diamond cubic Si (Fd-3m), interstitial C, charge +1, spin 1/2, about C2v symmetry, nucleus: Si with 4 Si at 2.34 to 2.36 Å, 3.29 Å from the atom with the most spin, mean of 4 alike by r2SCAN on HSE06 geometries -> ∫(ρ↑ − ρ↓) dV over the atom's Voronoi cell 0.036 electrons
sinoite (disilicon dinitride oxide), Fe incorporated on the Si sublattice, charge -1, spin 5/2, about C1 symmetry, nucleus: Fe with 1 O at 1.82 Å and 3 N at 1.89 to 1.91 Å, part of the defect and with the most spin by DD-PBE0 on HSE06 geometries -> ∫(ρ↑ − ρ↓) dV over the atom's Voronoi cell 4.213 electrons
3C-carborundum, complex formed by N incorporated on the C sublattice and the Si vacancy, 3C polytype, charge 0, spin 3/2, about C3v symmetry, nucleus: C with 4 Si at 1.88 to 1.90 Å, 2.91 Å from the atom with the most spin, mean of 3 alike by r2SCAN on HSE06 geometries (remark: a state with opposed spins is lower; not HSE06's ground state) -> ∫(ρ↑ − ρ↓) dV over the atom's Voronoi cell 0.046 electrons
monoclinic HfO2 (P21/c), La on Hf's site next to interstitial H, charge +1, spin 1/2, about C1 symmetry, nucleus: Hf with 7 O at 2.02 to 2.28 Å, 3.91 Å from the atom with the most spin by DD-PBE0 on HSE06 geometries -> ∫(ρ↑ − ρ↓) dV over the atom's Voronoi cell 0.005 electrons
β-Si3N4 (P63/m), Cr on Si's site, charge -1, spin 3/2, about Cs symmetry, nucleus: Si with 4 N at 1.66 to 1.74 Å, 2.97 Å from the atom with the most spin, mean of 2 alike by r2SCAN on HSE06 geometries -> ∫(ρ↑ − ρ↓) dV over the atom's Voronoi cell 0.023 electrons
quartz (silicon(IV) oxide) (P3_221), complex formed by F incorporated on the O sublattice and P incorporated on the Si sublattice, charge +1, spin 1/2, about C1 symmetry, nucleus: P with 3 O at 1.53 to 1.55 Å, part of the defect and with the most spin by HSE06 hybrid DFT (remark: this charge is never the stable one) -> ∫(ρ↑ − ρ↓) dV over the atom's Voronoi cell 0.571 electrons, integrated s spin density inside the atomic PAW sphere 0.134 electrons, l = 1 component of the spin population in the atom's PAW sphere 0.240 electrons, atomic d spin population ρd (PAW sphere) 0.038 electrons
alpha-aluminum(III) oxide (R-3c), Fe interstitial, charge 0, spin 1, about S6 symmetry, nucleus: Fe with 2 Al at 2.13 Å and 6 O at 2.13 Å, part of the defect and with the most spin by PBEsol on HSE06 geometries -> ∫(ρ↑ − ρ↓) dV over the atom's Voronoi cell 1.881 electrons
monoclinic ZrO2 (P21/c), interstitial H next to interstitial H, charge +1, spin 1/2, about C1 symmetry, nucleus: Zr with 7 O at 2.05 to 2.29 Å, 3.32 Å from the atom with the most spin by DD-PBE0 on HSE06 geometries (remark: this charge is never the stable one) -> ∫(ρ↑ − ρ↓) dV over the atom's Voronoi cell 0.048 electrons
hexagonal La2O3 (P-3m1), N on O's site next to a vacancy of La, charge +1, spin 1/2, on the O site with 4 La at a mean 2.39 Å, about C1 symmetry, nucleus: La with 7 O at 2.36 to 2.67 Å, 3.93 Å from the atom with the most spin by HSE06 hybrid DFT -> ∫(ρ↑ − ρ↓) dV over the atom's Voronoi cell 0.005 electrons, atomic d spin population ρd (PAW sphere) 0.002 electrons, atomic f spin population ρf (PAW sphere) 0.001 electrons
zinc-blende GaP (F-43m), O on P's site, charge 0, spin 1/2, about C3v symmetry, nucleus: P with 4 Ga at 2.35 to 2.39 Å, 4.42 Å from the atom with the most spin, mean of 6 alike by DD-PBE0 on HSE06 geometries -> ∫(ρ↑ − ρ↓) dV over the atom's Voronoi cell 0.009 electrons
zinc blende SiGe (F-43m), germanium–silicon divacancy, an ordered alloy, charge -2, spin 1, about Cs symmetry, nucleus: Si with 4 Ge at 2.40 to 2.44 Å, 4.33 Å from the atom with the most spin, mean of 4 alike by HSE06 hybrid DFT -> ∫(ρ↑ − ρ↓) dV over the atom's Voronoi cell 0.061 electrons, integrated s spin density inside the atomic PAW sphere 0.004 electrons, l = 1 component of the spin population in the atom's PAW sphere 0.018 electrons, atomic d spin population ρd (PAW sphere) 0.003 electrons
zinc-blende InP (F-43m), interstitial P, charge +2, spin 1/2, about C3v symmetry, nucleus: In with 4 P at 2.53 to 2.75 Å, 5.04 Å from the atom with the most spin, mean of 3 alike by r2SCAN on HSE06 geometries (remark: this charge is never the stable one) -> ∫(ρ↑ − ρ↓) dV over the atom's Voronoi cell 0.006 electrons
tetragonal strontium titanium trioxide, Ti vacancy, charge -1, spin 1/2, about C1 symmetry, nucleus: Sr with 12 O at 2.50 to 2.94 Å, 2.5 Å from the atom with the most spin by r2SCAN on HSE06 geometries (remark: this charge is never the stable one; the state is in doubt; some of the distortion may be the host's own) -> ∫(ρ↑ − ρ↓) dV over the atom's Voronoi cell 0.000 electrons
rutile tin(IV) oxide (P4_2/mnm), N incorporated on the O sublattice, charge +3, spin 1, about C1 symmetry, nucleus: Sn with 5 O at 1.97 to 2.07 Å, 2.56 Å from the atom with the most spin by r2SCAN on HSE06 geometries (remark: this charge is never the stable one) -> ∫(ρ↑ − ρ↓) dV over the atom's Voronoi cell 0.008 electrons
rutile (titanium(IV) oxide), complex formed by Al incorporated on the Ti sublattice and the O vacancy, charge 0, spin 1/2, about C1 symmetry, nucleus: Ti with 6 O at 1.99 to 2.08 Å, with the most spin by r2SCAN on HSE06 geometries -> ∫(ρ↑ − ρ↓) dV over the atom's Voronoi cell 0.514 electrons
HfZrO4 (Pc), vacancy of Hf next to a vacancy of O, polar orthorhombic phase, Hf and Zr in alternate (001) planes, charge -3, spin 1/2, on the O site with 2 Hf and 1 Zr at a mean 2.11 Å, about C1 symmetry, nucleus: Zr with 7 O at 2.04 to 2.28 Å, 3.55 Å from the atom with the most spin by r2SCAN on HSE06 geometries -> ∫(ρ↑ − ρ↓) dV over the atom's Voronoi cell 0.014 electrons